Simulation summary

When gaseous F3NO (name: trifluoramine oxide) is calculated with B2GP-PLYP-D3(BJ)//ωB97X-D3(BJ) (remark: not checked against measurements), the vertical IP is 14.42 eV and the adiabatic ionisation potential (AIP) for forming the cation as weakly bound fragments is 12.46 eV.
When gaseous GeH(OMe)3 (name: trimethoxygermane) is calculated with ωB97M-V//ωB97X-D3(BJ) (remark: not checked against measurements), the vertical IP is 10.23 eV and the adiabatic IP is 9.45 eV.
We ran CCSD(T)//ωB97X-D3(BJ) on gaseous FeOCl2 (name: dichlorooxoiron) (remark: not checked against measurements) and found that its vertical IP is 10.86 eV, its adiabatic ionization energy (AIE) including structural rearrangement of the cation is 10.34 eV, its adiabatic electron affinity (EA_a) is 4.11 eV and its vertical electron detachment energy of the anion is 4.62 eV.
When gaseous SiH2FCl (name: chlorofluorosilane) is calculated with ωB97M-V//ωB97X-D3(BJ), the vertical IP is 11.92 eV and the adiabatic IP is 11.54 eV.
When gaseous Sb(CF3)Cl2 (name: dichloro(trifluoromethyl)antimony) is calculated with B2GP-PLYP-D3(BJ)//ωB97X-D3(BJ) (remark: not checked against measurements), the vertical IP is 10.40 eV, the adiabatic IP is 9.89 eV, the EA_v is 0.55 eV, the adiabatic electron affinity (EA_a) is 1.97 eV and the vertical electron detachment energy of the anion is 3.64 eV.
When gaseous MeOH (name: methanol) is calculated with ωB97M-V//ωB97X-D3(BJ), the vertical IP is 10.93 eV and the adiabatic IP is 10.59 eV.
We ran ωB97M-V//ωB97X-D3(BJ) on gaseous AuCl(CNMe) (name: chloro(methyl isocyanide)gold) (remark: not checked against measurements) and found that its vertical IP is 9.34 eV, its adiabatic IP is 9.27 eV, its adiabatic electron affinity (EA_a) is 0.55 eV and its vertical electron detachment energy of the anion is 1.86 eV.
When gaseous Fe(iPr-amd) (name: (N,N'-diisopropylacetamidinato)iron) is calculated with r2SCAN-D4//ωB97X-D3(BJ) (remark: not checked against measurements; a ground state's spin is unsure), the vertical IP is 5.95 eV, the adiabatic IP is 5.65 eV, the EA_v is 0.46 eV and the adiabatic electron affinity (EA_a) is 0.55 eV.
When gaseous GeF(OH) (name: fluoro(hydroxo)germanium) is calculated with r2SCAN-D4//ωB97X-D3(BJ) (remark: not checked against measurements), the vertical IP is 10.94 eV, the adiabatic IP is 10.40 eV, the EA_v is 0.30 eV, the adiabatic electron affinity (EA_a) is 0.50 eV and the vertical electron detachment energy of the anion is 0.66 eV.
When gaseous Cu(OH)(Me-amd) (name: (N,N'-dimethylacetamidinato)(hydroxo)copper) is calculated with r2SCAN-D4//ωB97X-D3(BJ) (remark: not checked against measurements), the vertical IP is 7.40 eV and the vertical detachment energy of the rearranged negative ion is 2.39 eV.
When gaseous Ti(NH2)2(NMe2) (name: diamido(dimethylamido)titanium) is calculated with CCSD(T)//ωB97X-D3(BJ) (remark: not checked against measurements), the vertical IP is 6.08 eV and the adiabatic IP is 6.01 eV.
When gaseous Ir(CO)4 (name: tetracarbonyliridium) is calculated with r2SCAN-D4//ωB97X-D3(BJ) (remark: not checked against measurements), the vertical IP is 7.51 eV, the adiabatic IP is 7.20 eV, the EA_v is 2.07 eV, the adiabatic electron affinity (EA_a) is 3.05 eV and the vertical electron detachment energy of the anion is 3.79 eV.
We ran r2SCAN-D4//ωB97X-D3(BJ) on gaseous AlH2(iBu) (name: dihydrido(isobutyl)aluminium) (remark: this method's mean absolute error is over its lab check's limit) and found that its vertical IP is 9.27 eV.
We ran PBE0-D3(BJ)//ωB97X-D3(BJ) on gaseous InBr3(NHMe2) (name: tribromo(dimethylamine)indium) (remark: not checked against measurements) and found that its vertical IP is 9.60 eV, its adiabatic ionisation potential (AIP) for forming the cation as weakly bound fragments is 8.86 eV, its EA_v is 0.34 eV, its adiabatic electron affinity (EA_a) is 1.56 eV and its vertical electron detachment energy of the anion is 2.57 eV.
We ran ωB97M-V//ωB97X-D3(BJ) on gaseous HfCl3(OSiMe3) (name: trichloro(trimethylsiloxo)hafnium) (remark: not checked against measurements) and found that its vertical IP is 10.66 eV, its adiabatic IP is 9.59 eV, its adiabatic electron affinity (EA_a) is 0.72 eV and its vertical electron detachment energy of the anion is 2.18 eV.
We ran r2SCAN-D4//ωB97X-D3(BJ) on gaseous CH2C≡CH (name: propargyl radical) (remark: not checked against measurements) and found that its vertical IP is 8.84 eV, its EA_v is 0.49 eV and its vertical electron detachment energy of the anion is 1.31 eV.
When gaseous PtBr2 (name: platinum dibromide) is calculated with ωB97M-V//ωB97X-D3(BJ) (remark: not checked against measurements), the vertical IP is 10.10 eV, the EA_v is 3.53 eV, the adiabatic electron affinity (EA_a) is 3.68 eV and the vertical electron detachment energy of the anion is 3.80 eV.
We ran B2GP-PLYP-D3(BJ)//ωB97X-D3(BJ) on gaseous SeMe(iPr) (name: isopropyl(methyl)selenium) and found that its vertical IP is 8.07 eV.
We ran ωB97M-V//ωB97X-D3(BJ) on gaseous CF3CF2CHF2 (name: 1,1,1,2,2,3,3-heptafluoropropane) (remark: probably too low, as the hole spreads too widely) and found that its vertical IP is 12.90 eV.
When gaseous Si(NH2)3 (name: triamidosilicon) is calculated with CCSD(T)//ωB97X-D3(BJ) (remark: not checked against measurements), the vertical IP is 6.74 eV, the adiabatic IP is 5.34 eV, the EA_v is 0.31 eV, the adiabatic electron affinity (EA_a) is 0.81 eV and the vertical electron detachment energy of the anion is 1.51 eV.
We ran B2GP-PLYP-D3(BJ)//ωB97X-D3(BJ) on gaseous MoCp2(NH2) (name: amidobis(cyclopentadienyl)molybdenum) (remark: not checked against measurements) and found that its vertical IP is 5.07 eV, its adiabatic IP is 4.99 eV, its adiabatic electron affinity (EA_a) is 0.72 eV and its vertical electron detachment energy of the anion is 1.05 eV.
We ran B2GP-PLYP-D3(BJ)//ωB97X-D3(BJ) on gaseous SeCl(SMe) (name: chloro(methanethiolato)selenium) (remark: not checked against measurements) and found that its vertical IP is 8.97 eV, its adiabatic IP is 8.53 eV, its EA_v is 0.37 eV and its adiabatic electron affinity (EA_a) is 1.67 eV.
When gaseous BH2(NEt2) (name: (diethylamino)borane) is calculated with r2SCAN-D4//ωB97X-D3(BJ) (remark: this method's mean absolute error is over its lab check's limit), the vertical IP is 9.09 eV.
We ran ωB97M-V//ωB97X-D3(BJ) on gaseous IrBr(CO)3 (name: bromotricarbonyliridium) (remark: not checked against measurements) and found that its vertical IP is 8.99 eV, its adiabatic IP is 8.81 eV, its EA_v is 1.33 eV, its adiabatic electron affinity (EA_a) is 1.58 eV and its vertical electron detachment energy of the anion is 2.03 eV.
When gaseous HfCl(NH3) (name: amminechlorohafnium) is calculated with ωB97M-V//ωB97X-D3(BJ) (remark: not checked against measurements; spin-contaminated), the vertical IP is 5.87 eV and the adiabatic IP is 5.80 eV.
When gaseous SbCl4 (name: antimony tetrachloride) is calculated with B2GP-PLYP-D3(BJ)//ωB97X-D3(BJ) (remark: not checked against measurements), the vertical IP is 9.33 eV, the adiabatic IP is 8.18 eV, the EA_v is 3.51 eV, the adiabatic electron affinity (EA_a) is 4.45 eV and the vertical electron detachment energy of the anion is 4.97 eV.
When gaseous AlH(vinyl) (name: hydrido(vinyl)aluminium) is calculated with B2GP-PLYP-D3(BJ)//ωB97X-D3(BJ) (remark: not checked against measurements), the vertical IP is 7.42 eV, the adiabatic IP is 6.59 eV, the EA_v is 0.55 eV, the adiabatic electron affinity (EA_a) is 0.96 eV and the vertical electron detachment energy of the anion is 1.28 eV.
When gaseous Mg(SiH3)2 (name: bis(silyl)magnesium) is calculated with PBE0-D3(BJ)//ωB97X-D3(BJ) (remark: not checked against measurements), the vertical IP is 8.30 eV, the adiabatic IP is 7.81 eV, the EA_v is 0.22 eV, the adiabatic electron affinity (EA_a) is 0.89 eV and the vertical electron detachment energy of the anion is 1.46 eV.
We ran CCSD(T)//ωB97X-D3(BJ) on gaseous IrF (name: iridium monofluoride) (remark: not checked against measurements; includes a large, rough spin-orbit shift) and found that its vertical IP is 9.40 eV, its adiabatic IP is 9.38 eV, its EA_v is 1.75 eV, its adiabatic electron affinity (EA_a) is 1.91 eV and its vertical electron detachment energy of the anion is 2.14 eV.
We ran B2GP-PLYP-D3(BJ)//ωB97X-D3(BJ) on gaseous YCl2(SMe) (name: dichloro(methanethiolato)yttrium) (remark: not checked against measurements) and found that its vertical IP is 9.32 eV, its adiabatic IP is 8.63 eV, its EA_v is 1.19 eV, its adiabatic electron affinity (EA_a) is 1.34 eV and its vertical electron detachment energy of the anion is 1.49 eV.
When gaseous S(OH)2 (name: dihydroxosulfur) is calculated with r2SCAN-D4//ωB97X-D3(BJ) (remark: not checked against measurements), the vertical IP is 9.08 eV and the adiabatic IP is 8.61 eV.
We ran PBE0-D3(BJ)//ωB97X-D3(BJ) on gaseous IrF5 (name: iridium pentafluoride) (remark: not checked against measurements; includes a large, rough spin-orbit shift) and found that its vertical IP is 12.22 eV and its adiabatic IP is 11.93 eV.